compound & case & method & remark & result \\
\hline
rutile TiO2 with 1 Al for Ti and 1 Ta for Ti in 8 formula units & lowest arrangement found, (101) film clamped to the lattice of MoO2, space group P1, the ideal rutile cell's axes, single domain at 0 K and fixed strain & r2SCAN+rVV10 with PBEsol's Born charges and ε∞ & this method missed its lab check; for one orientation of the dopants; the cell is polar, so this may be a frozen ferroelectric's response; undoped rutile TiO2 comes out much too soft & effective out-of-plane k value over ±1 MV/cm 98.8; through-thickness polarization induced by a 1 MV/cm field (polarity with the weaker response) 7.98 μC cm⁻²; out-of-plane energy storage density at 1 MV/cm (stiffer polarity) 3.64 J/cm³ \\
rutile TiO2 with 2 Al for Ti and 1 O vacancy in 16 formula units & lowest arrangement found, (101) film clamped to the lattice of RuO2, space group P1, the ideal rutile cell's axes, single domain at 0 K and fixed strain & LDA & the same calculation in r2SCAN+rVV10 missed its lab check; the rutile cell can't hold a distortion that may lower it; for one orientation of the dopants; the cell is polar, so this may be a frozen ferroelectric's response; undoped rutile TiO2 comes out much too soft & effective out-of-plane k value over ±1 MV/cm 162; through-thickness polarization induced by a 1 MV/cm field (polarity with the weaker response) 13.99 μC cm⁻²; out-of-plane energy storage density at 1 MV/cm (stiffer polarity) 6.02 J/cm³ \\
(Al, H) co-doped rutile TiO2 (1 Ti-site Al and 1 interstitial H in 8 f.u.) & single-domain (110) thin film coherent with SnO2, at 0 K and constant strain, energetically preferred among sampled configurations, P1 structure, axes a ≤ b of the rutile parent cell & r2SCAN+rVV10 with PBEsol's Born charges and ε∞ & this method missed its lab check; the cell is polar, so this may be a frozen ferroelectric's response; undoped rutile TiO2 comes out much too soft & effective out-of-plane k value over ±1 MV/cm 52.7; through-thickness polarization induced by a 1 MV/cm field (polarity with the weaker response) 4.52 μC cm⁻²; out-of-plane energy storage density at 1 MV/cm (stiffer polarity) 2.23 J/cm³ \\
B1 MgO with 3 substitutional Be on the Mg sublattice per 16-formula-unit supercell & single quasirandom supercell, lattice fixed at its zero-stress parameters, P1 symmetry, a ≤ b ≤ c in pseudocubic notation, single-domain state at 0 K & LDA & not checked against measurements; r2SCAN+rVV10 misses the rise in permittivity seen in real (Be,Mg)O films & b-axis large-signal dielectric constant κ for a ±1 MV/cm field swing 10.4; induced dipole moment per unit volume along b in a 1 MV/cm field 0.83 μC cm⁻²; energy storage density at 1 MV/cm along b 0.42 J/cm³ \\
perovskite LaScO3 & (001) film at +1% biaxial strain, space group P21/m, pseudocubic axes a ≤ b, single domain at 0 K and fixed strain & PBEsol & not checked against measurements & effective out-of-plane k value over ±1 MV/cm 30.4; electric-field-induced polarisation normal to the film plane at 1 MV/cm 2.60 μC cm⁻²; energy stored per unit volume at a through-thickness field of 1 MV/cm 1.31 J/cm³ \\
perovskite-structured BaZrO3 & monodomain I4/mcm phase under -3% (001) epitaxial strain, pseudocubic axes chosen so that a ≤ b, 0 K, lattice vectors fixed & LDA & not checked against measurements & effective out-of-plane k value over ±1 MV/cm 64.1; electric-field-induced polarisation normal to the film plane at 1 MV/cm 5.58 μC cm⁻²; energy stored per unit volume at a through-thickness field of 1 MV/cm 2.68 J/cm³ \\
rutile TiO2 & (100) film strained 25% of the way to the lattice of MoO2, space group C2, the ideal rutile cell's axes, single domain at 0 K and fixed strain & PBEsol & the same calculation in r2SCAN+rVV10 missed its lab check; its symmetry isn't settled; undoped rutile TiO2 comes out much too soft & effective out-of-plane k value over ±1 MV/cm 224; electric-field-induced polarisation normal to the film plane at 1 MV/cm 19.76 μC cm⁻²; energy stored per unit volume at a through-thickness field of 1 MV/cm 8.96 J/cm³ \\
Zr-substituted perovskite SrTiO3 (2 Zr on Ti sites per 8 formula units) & one quasi-random cell, stress-free, space group Cc, pseudocubic axes a ≤ b ≤ c, single domain at 0 K and fixed strain & r2SCAN+rVV10 with PBEsol's Born charges and ε∞ & this method missed its lab check; seems to include a switch that may be irreversible; the cell is polar, so this may be a frozen ferroelectric's response; omits the quantum motion that keeps real SrTiO3 non-polar & b-axis large-signal dielectric constant κ for a ±1 MV/cm field swing 166; induced polarisation along the b axis at 1 MV/cm, in the stiffer sense 8.53 μC cm⁻²; dielectric energy density at 1 MV/cm applied in the less easily polarised sense of the b axis 3.56 J/cm³; b-axis polarization induced by a 1 MV/cm field of the softer polarity 20.63 μC cm⁻²; stored energy density U under an electric field of 1 MV/cm in the more polarizable sense along b 3.57 J/cm³ \\
(110)-oriented TiO2/SiO2 superlattice in the rutile structure & 1 and 3 cation planes in turn, stress-free, space group Pmm2, the ideal rutile cell's axes a ≤ b, single domain at 0 K and fixed strain & r2SCAN+rVV10 with PBEsol's Born charges and ε∞ & this method missed its lab check; undoped rutile TiO2 comes out much too soft & secant permittivity along the layer normal between ±1 MV/cm 16.4; field-induced out-of-plane polarization at 1 MV/cm 1.37 μC cm⁻²; stored energy density U at 1 MV/cm along the stacking direction 0.68 J/cm³ \\
rutile-type TiO2 with 1 Hf substituted for Ti per 8 formula units & single-domain pseudomorphic (101) film on MoO2, P1 symmetry, referred to the ideal rutile axes, at constant strain and 0 K & LDA & the same calculation in r2SCAN+rVV10 missed its lab check; for one orientation of the dopants; the cell is polar, so this may be a frozen ferroelectric's response; undoped rutile TiO2 comes out much too soft & effective out-of-plane k value over ±1 MV/cm 154; through-thickness polarization induced by a 1 MV/cm field (polarity with the weaker response) 13.01 μC cm⁻²; out-of-plane energy storage density at 1 MV/cm (stiffer polarity) 6.41 J/cm³ \\
(100)-oriented TiO2/HfO2 superlattice in the rutile structure & 3 and 1 cation planes in turn, stress-free, space group P2, the ideal rutile cell's axes, single domain at 0 K and fixed strain & r2SCAN+rVV10 with PBEsol's Born charges and ε∞ & this method missed its lab check; the cell is polar, so this may be a frozen ferroelectric's response; undoped rutile TiO2 comes out much too soft & secant permittivity along the layer normal between ±1 MV/cm 66.8; field-induced out-of-plane polarization at 1 MV/cm 5.82 μC cm⁻²; stored energy density U at 1 MV/cm along the stacking direction 2.89 J/cm³ \\
rutile TiO2 codoped with 1 Al_Ti and 1 F_O per 8 f.u. & lowest-energy config. found, film: (110), biaxial strain: +2%, SG P1, axes: ideal rutile with a ≤ b, single domain, const. strain, T = 0 K & LDA & the same calculation in r2SCAN+rVV10 missed its lab check; the cell is polar, so this may be a frozen ferroelectric's response; undoped rutile TiO2 comes out much too soft & effective out-of-plane k value over ±1 MV/cm 71.5; through-thickness polarization induced by a 1 MV/cm field (polarity with the weaker response) 5.60 μC cm⁻²; out-of-plane energy storage density at 1 MV/cm (stiffer polarity) 2.69 J/cm³ \\
rock-salt polymorph of MgO & monodomain I4/mmm phase under -2% (001) epitaxial strain, pseudocubic axes chosen so that a ≤ b, 0 K, lattice vectors fixed & LDA & not checked against measurements; r2SCAN+rVV10 misses the rise in permittivity seen in real (Be,Mg)O films & effective out-of-plane k value over ±1 MV/cm 11.7; electric-field-induced polarisation normal to the film plane at 1 MV/cm 0.95 μC cm⁻²; energy stored per unit volume at a through-thickness field of 1 MV/cm 0.48 J/cm³ \\
perovskite SrHfO3 supercell of 8 formula units with 1 Hf replaced by Sc and 1 H added interstitially & lowest-energy configuration found, zero stress, space group P1, pseudocubic axes a ≤ b ≤ c, single-domain response at 0 K and constant strain & PBEsol & not checked against measurements & relative permittivity ε_r in the c direction from the D–E chord between ±1 MV/cm 31.2; induced polarization along c at 1 MV/cm 2.67 μC cm⁻²; c-axis energy storage density (ESD) at 1 MV/cm 1.33 J/cm³ \\
layered Ruddlesden-Popper perovskite Ba4Zr3O10 & stress-free, space group Cmce, the ideal Ruddlesden-Popper cell's axes a ≤ b, single domain at 0 K and fixed strain & PBEsol & not checked against measurements; its symmetry isn't settled & b-axis large-signal dielectric constant κ for a ±1 MV/cm field swing 52.7; induced dipole moment per unit volume along b in a 1 MV/cm field 4.58 μC cm⁻²; energy storage density at 1 MV/cm along b 2.28 J/cm³ \\
(111) rs-MgO/rs-BeO SL & 2 and 1 cation planes in turn, stress-free, space group Pc, pseudocubic axes a ≤ b ≤ c, single domain at 0 K and fixed strain & r2SCAN+rVV10 with PBEsol's Born charges and ε∞ & not checked against measurements; the rock-salt cell is probably only metastable; the rock-salt cell is far from its ideal form; functionals give different space groups; r2SCAN+rVV10 misses the rise in permittivity seen in real (Be,Mg)O films & secant permittivity along the layer normal between ±1 MV/cm 9.35; polarization induced by 1 MV/cm (normal to the layers, in the stiffer sense) 0.74 μC/cm²; energy density stored at 1 MV/cm (normal to the layers, in the stiffer sense) 0.36 J/cm³; polarization induced by 1 MV/cm (normal to the layers, in the softer sense) 0.74 μC/cm²; energy density stored at 1 MV/cm (normal to the layers, in the softer sense) 0.38 J/cm³ \\
rutile TiO2 with 1 Ge for Ti in 8 formula units & (110) film at 0% biaxial strain, space group C2/m, the ideal rutile cell's axes a ≤ b, single domain at 0 K and fixed strain & LDA & the same calculation in r2SCAN+rVV10 missed its lab check; for one orientation of the dopants; seems to include a switch that may be irreversible; undoped rutile TiO2 comes out much too soft & effective out-of-plane k value over ±1 MV/cm 197; electric-field-induced polarisation normal to the film plane at 1 MV/cm 17.35 μC cm⁻²; energy stored per unit volume at a through-thickness field of 1 MV/cm 6.81 J/cm³ \\
Ruddlesden-Popper Sr2TiO4 with 2 Ca for Sr in 4 formula units & lowest arrangement found, stress-free, space group Cm, the ideal Ruddlesden-Popper cell's axes a ≤ b, single domain at 0 K and fixed strain & r2SCAN+rVV10 with PBEsol's Born charges and ε∞ & this method missed its lab check; its symmetry isn't settled & b-axis large-signal dielectric constant κ for a ±1 MV/cm field swing 76.0; induced polarisation along the b axis at 1 MV/cm, in the stiffer sense 6.05 μC cm⁻²; dielectric energy density at 1 MV/cm applied in the less easily polarised sense of the b axis 2.91 J/cm³; b-axis polarization induced by a 1 MV/cm field of the softer polarity 7.22 μC cm⁻²; stored energy density U under an electric field of 1 MV/cm in the more polarizable sense along b 2.95 J/cm³ \\
perovskite-structured PrScO3 & stress-free Pnma structure, pseudocubic axes a ≤ b ≤ c, single domain, 0 K, constant strain & LDA & not checked against measurements & relative permittivity ε_r in the c direction from the D–E chord between ±1 MV/cm 24.0; induced polarization along c at 1 MV/cm 2.04 μC cm⁻²; c-axis energy storage density (ESD) at 1 MV/cm 1.02 J/cm³ \\
N/F-substituted BaTiO3 in the perovskite structure (1 O-site N and 1 O-site F per 8 f.u.) & lowest-energy configuration found, relaxed at zero stress, space group Cm, pseudocubic axes a ≤ b ≤ c, single domain, clamped, 0 K & LDA & the same calculation in r2SCAN+rVV10 missed its lab check; seems to include a switch that may be irreversible; the cell is polar, so this may be a frozen ferroelectric's response & b-axis large-signal dielectric constant κ for a ±1 MV/cm field swing 184; induced polarisation along the b axis at 1 MV/cm, in the stiffer sense 13.24 μC cm⁻²; dielectric energy density at 1 MV/cm applied in the less easily polarised sense of the b axis 4.56 J/cm³; b-axis polarization induced by a 1 MV/cm field of the softer polarity 19.23 μC cm⁻²; stored energy density U under an electric field of 1 MV/cm in the more polarizable sense along b 4.83 J/cm³ \\
rutile TiO2 & (100) film at 0% biaxial strain, space group I212121, the ideal rutile cell's axes, single domain at 0 K and fixed strain & PBEsol & the same calculation in r2SCAN+rVV10 missed its lab check; its symmetry isn't settled; undoped rutile TiO2 comes out much too soft & effective out-of-plane k value over ±1 MV/cm 264; electric-field-induced polarisation normal to the film plane at 1 MV/cm 23.28 μC cm⁻²; energy stored per unit volume at a through-thickness field of 1 MV/cm 9.42 J/cm³ \\
perovskite NaTaO3 & (001) film at 0% biaxial strain, space group Pnma, pseudocubic axes a ≤ b, single domain at 0 K and fixed strain & r2SCAN+rVV10 with PBEsol's Born charges and ε∞ & this method missed its lab check; the soft mode is very sensitive to the pseudopotentials & effective out-of-plane k value over ±1 MV/cm 114; electric-field-induced polarisation normal to the film plane at 1 MV/cm 10.00 μC cm⁻²; energy stored per unit volume at a through-thickness field of 1 MV/cm 4.45 J/cm³ \\
Hf-substituted perovskite CaTiO3 (5 Hf on Ti sites per 8 formula units) & single quasirandom supercell, lattice fixed at its zero-stress parameters, P1 symmetry, a ≤ b ≤ c in pseudocubic notation, single-domain state at 0 K & LDA & not checked against measurements; the cell is polar, so this may be a frozen ferroelectric's response; r2SCAN+rVV10 overestimates undoped CaTiO3's permittivity & a-axis large-signal dielectric constant κ for a ±1 MV/cm field swing 46.2; P_ind at 1 MV/cm along the less polarizable of +a and −a 3.81 μC cm⁻²; energy storage density (ESD) at 1 MV/cm in the stiffer of the ±a directions 1.88 J/cm³; polarization change ΔP along a under 1 MV/cm applied in the dielectrically softer sense 4.20 μC cm⁻²; energy storage density at 1 MV/cm along the a axis, in the softer sense 2.16 J/cm³ \\
rutile TiO2 with 2 Ga for Ti and 1 O vacancy in 8 formula units & lowest arrangement found, (110) film at +2% biaxial strain, space group P1, the ideal rutile cell's axes a ≤ b, single domain at 0 K and fixed strain & LDA & the same calculation in r2SCAN+rVV10 missed its lab check; for one orientation of the dopants; the cell is polar, so this may be a frozen ferroelectric's response; undoped rutile TiO2 comes out much too soft & effective out-of-plane k value over ±1 MV/cm 50.1; through-thickness polarization induced by a 1 MV/cm field (polarity with the weaker response) 4.27 μC cm⁻²; out-of-plane energy storage density at 1 MV/cm (stiffer polarity) 2.09 J/cm³ \\
rutile-phase TiO2 containing 1 Mg and 1 W in place of Ti atoms per 8 formula units & lowest-energy configuration found, relaxed to zero stress, space group P1, ideal rutile axes with a ≤ b, single domain at 0 K and constant strain & LDA & the same calculation in r2SCAN+rVV10 missed its lab check; seems to include a switch that may be irreversible; the cell is polar, so this may be a frozen ferroelectric's response; undoped rutile TiO2 comes out much too soft & b-axis large-signal dielectric constant κ for a ±1 MV/cm field swing 165; induced polarisation along the b axis at 1 MV/cm, in the stiffer sense 11.54 μC cm⁻²; dielectric energy density at 1 MV/cm applied in the less easily polarised sense of the b axis 4.23 J/cm³; b-axis polarization induced by a 1 MV/cm field of the softer polarity 17.58 μC cm⁻²; stored energy density U under an electric field of 1 MV/cm in the more polarizable sense along b 4.24 J/cm³ \\
rutile TiO2 codoped with 1 Sr_Ti and 2 F_O per 8 f.u. & energetically preferred among the configurations studied, no residual stress, space group No. 44 (Imm2), a ≤ b (ideal rutile host axes), monodomain at 0 K with strain held fixed & PBEsol & the same calculation in r2SCAN+rVV10 missed its lab check; undoped rutile TiO2 comes out much too soft & b-axis large-signal dielectric constant κ for a ±1 MV/cm field swing 37.0; induced polarisation along the b axis at 1 MV/cm, in the stiffer sense 3.16 μC cm⁻²; dielectric energy density at 1 MV/cm applied in the less easily polarised sense of the b axis 1.58 J/cm³; b-axis polarization induced by a 1 MV/cm field of the softer polarity 3.21 μC cm⁻²; stored energy density U under an electric field of 1 MV/cm in the more polarizable sense along b 1.60 J/cm³ \\
Lu-doped anatase TiO2 with 2 Lu substituting for Ti and 1 oxygen vacancy per 8 formula units & lowest-energy configuration found, relaxed to zero stress, space group P1, parent anatase axes with a ≤ b, single domain at 0 K and constant strain & PBEsol & the same calculation in r2SCAN+rVV10 missed its lab check; the anatase cell is probably only metastable; the anatase cell is partly reconstructed & b-axis large-signal dielectric constant κ for a ±1 MV/cm field swing 23.4; induced polarisation along the b axis at 1 MV/cm, in the stiffer sense 1.93 μC cm⁻²; dielectric energy density at 1 MV/cm applied in the less easily polarised sense of the b axis 0.96 J/cm³; b-axis polarization induced by a 1 MV/cm field of the softer polarity 2.04 μC cm⁻²; stored energy density U under an electric field of 1 MV/cm in the more polarizable sense along b 1.03 J/cm³ \\
Ruddlesden-Popper Ca2TiO4 & (001) film at 0% biaxial strain, space group Pbca, the ideal Ruddlesden-Popper cell's axes a ≤ b, single domain at 0 K and fixed strain & r2SCAN+rVV10 with PBEsol's Born charges and ε∞ & this method missed its lab check & effective out-of-plane k value over ±1 MV/cm 18.1; electric-field-induced polarisation normal to the film plane at 1 MV/cm 1.51 μC cm⁻²; energy stored per unit volume at a through-thickness field of 1 MV/cm 0.76 J/cm³ \\
anatase modification of GeO2 & stress-free, space group I41/amd, the ideal anatase cell's axes a ≤ b, single domain at 0 K and fixed strain & LDA & the same calculation in r2SCAN+rVV10 missed its lab check & b-axis large-signal dielectric constant κ for a ±1 MV/cm field swing 12.3; induced dipole moment per unit volume along b in a 1 MV/cm field 1.00 μC cm⁻²; energy storage density at 1 MV/cm along b 0.50 J/cm³ \\
perovskite-structured AgNbO3 & T = 0 K, single domain, constant-strain conditions, stress-free P21/c geometry, pseudo-cubic c ≥ b ≥ a & r2SCAN+rVV10 with PBEsol's Born charges and ε∞ & this method missed its lab check; seems to include a switch that may be irreversible & b-axis large-signal dielectric constant κ for a ±1 MV/cm field swing 294; induced dipole moment per unit volume along b in a 1 MV/cm field 25.91 μC cm⁻²; energy storage density at 1 MV/cm along b 6.26 J/cm³ \\
(110)-oriented TiO2/SnO2 superlattice in the rutile structure & P2/m, 2:1 cation planes per period, zero-stress geometry, ideal rutile frame with a ≤ b, monodomain, fixed strain, 0 K & LDA & the same calculation in r2SCAN+rVV10 missed its lab check; the rutile cell can't hold a distortion that may lower it; undoped rutile TiO2 comes out much too soft & secant permittivity along the layer normal between ±1 MV/cm 34.2; field-induced out-of-plane polarization at 1 MV/cm 2.94 μC cm⁻²; stored energy density U at 1 MV/cm along the stacking direction 1.47 J/cm³ \\
Zr-substituted perovskite SrTiO3 (3 Zr on Ti sites per 8 formula units) & single quasirandom supercell, lattice fixed at its zero-stress parameters, P1 symmetry, a ≤ b ≤ c in pseudocubic notation, single-domain state at 0 K & LDA & the same calculation in r2SCAN+rVV10 missed its lab check; seems to include a switch that may be irreversible; the cell is polar, so this may be a frozen ferroelectric's response; omits the quantum motion that keeps real SrTiO3 non-polar & relative permittivity ε_r in the c direction from the D–E chord between ±1 MV/cm 124; dielectric polarization induced by a c-axis bias of 1 MV/cm of the stiffer polarity 5.90 μC cm⁻²; charged energy density at 1 MV/cm along c, in the less polarisable sense 2.89 J/cm³; induced dipole moment per unit volume at 1 MV/cm along +c or −c, whichever is dielectrically softer 15.84 μC cm⁻²; W_st at 1 MV/cm (field along the softer of ±c) 4.80 J/cm³ \\